First-principles data

amorphous InGaZnO4 of low density (5.53 g/cm³), O atom (bonded to 1 In, 1 Ga and 1 Zn; 3.73 Å from the defect) at interstitial H (charge +1; as a hydroxyl; nearest metals Zn at 2.3 Å, Ga at 2.5 Å, In at 2.6 Å, Zn at 2.8 Å and In at 2.9 Å) by HSE06 on r2SCAN geometries (remark: such values missed their lab check; a learned potential made the glass) -> NQCC C_Q for ¹⁷O 5.51 MHz